crystal & symmetry & case & functional & remark & result \\
\hline
Al4N3P & Cmc21, No. 36 & neutral nitrogen monovacancy (VN) (site 2 of 2), 48-site supercell & r2SCAN+D4 & - & total spin moment ms of the cell 1 μ_B; highest spin moment of any atom 0.054 μ_B \\
ZnSnSiO5 & C2/c, No. 15 & - & DFT (LDA) & - & reciprocal of the direction-averaged inverse hole effective mass 2.005 m_0 \\
ordered Sn0.1Ge0.1Si0.8 & P1, No. 1 & neutral interstitial silicon (Si_i), 30-atom supercell, referenced to the pure elements & hybrid DFT (HSE06) & doubtful: it includes the strain energy of another functional's geometry & defect formation energy 4.18 eV \\
anticotunnite Mg2Si(001) slab & - & film thickness 8.0 Å & r2SCAN+D4 & - & DOS near EF (about ±0.2 eV) 0.146 states/eV per atom \\
Au3In2Sb & Cmcm, No. 63 & - & HSEsol & - & calculated energy band gap 0.00 eV \\
rock-salt KBr & - & neutral bromine monovacancy (VBr), 54-site supercell & DFT-PBEsol & - & total spin moment ms of the cell 1 μ_B; highest spin moment of any atom 0.016 μ_B \\
HfTaNbC3 & P4mm, No. 99 & tungsten dopant on a tantalum site (WTa) (site 2 of 2), sublattice concentration 1/8 & DFT (r2SCAN) & - & DOS near EF (about ±0.4 eV) 0.284 states/eV per atom \\
TiNb2Ga4 & I4/mmm & (101) surface, 8.4 Å film & r2SCAN+SOC & - & work function φ 4.51 eV \\
Au3In3Sb & R-3 & (11-20) surface, 8.3 Å film & DFT (r2SCAN) & - & average distance from each atom to its closest neighbor 2.748 Å; distance between the top and bottom atomic planes of the slab 6.460 Å; shortest nearest-neighbor distance 2.703 Å \\
Li2HfZr3N6 & Cm, No. 8 & - & DFT-PBEsol & doubtful: it relaxed to a cell whose proportions differ from the given one's by over 8% & E_f -1.61 eV atom⁻¹ \\
Zr3NbCo8 & R3m, No. 160 & tantalum dopant on a zirconium site (TaZr) (next to 12 Co, 1 Nb and 3 Zr), 11.1% Ta substitution & r2SCAN+rVV10 & - & DOS near EF (about ±0.4 eV) 1.231 states/eV per atom \\
FeCoPdNi & P4mm & - & DFT-PBEsol & - & V/N 11.8 Å³ per atom \\
Ag2GaAl4 & R-3m, No. 166 & - & SevenNet-0 (machine-learned potential) & without LO-TO splitting & highest-frequency Γ mode without LO–TO splitting 332 cm-1 \\
Ti3VFe4 & P4/mmm, No. 123 & molybdenum dopant on an iron site (Mo_Fe) (8-fold site), sublattice concentration 1/16 & DFT (r2SCAN) & doubtful & lattice constant a 2.992 Å; unit-cell parameter c 12.03 Å; average of the 8 shortest interatomic distances from the doping site 2.628 Å; change in cell volume per atom 1.093 % \\
MgCd3SeSTe2 & Cm, No. 8 & - & DFT (r2SCAN) & - & density 5.001 g/cm3; average distance from each atom to its closest neighbor 2.630 Å; lattice constant a 14.61 Å; unit cell dimension b 4.412 Å; unit-cell parameter c 7.630 Å; interaxial angle β in the conventional cell 100.7 degrees \\
Mg4CuIn & C2/c & Zn substituting for Mg (13-fold site), 1 in 16 & hybrid DFT (HSE06) & - & DOS near EF (about ±0.4 eV) 0.308 states/eV per atom \\
CdInAsS & R3m & (11-20) surface, 12.7 Å film & DFT (r2SCAN) & - & VBM depth below vacuum 5.54 eV \\
Co2ZnAl3 & P4/mmm & (101) surface, 10.9 Å film & N12 & - & DOS near EF (about ±0.2 eV) 0.552 states/eV per atom; spin polarization near EF -2.07 %; highest spin moment of any atom 0.632 μ_B \\
Mg6YAg4 & P-6m2, No. 187 & indium dopant on a magnesium site (InMg) (13-fold site), sublattice concentration 1/18 & hybrid DFT (HSE06) & - & DOS near EF (about ±0.4 eV) 0.371 states/eV per atom \\
Ba6O5F(010) slab & C2/m, No. 12 & film thickness 11.6 Å & DFT-PBEsol & - & work function φ 2.41 eV \\
TiSi2C3 & Imm2 & - & hybrid DFT (HSE06) & - & calculated energy band gap 1.84 eV \\
Ti3RhZn2 & P4mm, No. 99 & cadmium dopant on a zinc site (CdZn) (next to 1 Rh, 9 Ti and 4 Zn), sublattice concentration 1/8 & DFT (r2SCAN) & - & lattice constant a 3.164 Å; unit-cell parameter c 9.275 Å; average of the 14 shortest interatomic distances from the doping site 2.959 Å; change in cell volume per atom 1.764 % \\
Cu8Al & - & (100) slab, thickness ≈ 8 Å, indexed as {110} in the underlying cubic cell, Ag substituted for the outermost Cu & DFT-PBEsol & doubtful & work function φ 4.34 eV \\
Ca5P3H & P63/mcm, No. 193 & neutral interstitial calcium (Ca_i), 36-site supercell & BLYP & - & highest spin moment of any atom 0.000 μ_B \\
MoCo3Al2 & P4/mmm & (101) surface, 5.2 Å film & hybrid DFT (HSE06) & - & DOS near EF (about ±0.2 eV) 0.293 states/eV per atom \\
HfVO4 & Pmmm, No. 47 & - & DFT-PBEsol & - & bulk modulus B0 224 GPa \\
double perovskite Ba2CdWO6 & Fm-3m, No. 225 & - & DD-RSH-CAM & - & calculated largest Eg near the Fermi energy 5.683 eV; calculated E_LUMO − E_HOMO 5.683 eV \\
Zr4NbPd3 & P4/mmm, No. 123 & - & hybrid DFT (HSE06) & - & calculated energy band gap 0.00 eV \\
BeZnS2(11-20) slab & Cm, No. 8 & film thickness 3.6 Å & WC & - & conduction band minimum below the vacuum level 2.58 eV \\
RhHg2 & P4/mmm, No. 123 & - & DFT (r2SCAN) & - & DOS near EF (about ±0.4 eV) 0.382 states/eV per atom \\
RbZnAuTe2 & Cmme, No. 67 & - & mBJ & - & reciprocal of the direction-averaged inverse hole effective mass 0.683 m_0 \\
GeSb2Te4 & R3m, No. 160 & iron dopant on a germanium site (FeGe), sublattice concentration 1/4 & rev-vdW-DF2 & - & lattice constant a 4.221 Å; unit-cell parameter c 42.15 Å; average of the 3 shortest interatomic distances from the doping site 2.664 Å; change in cell volume per atom -2.245 % \\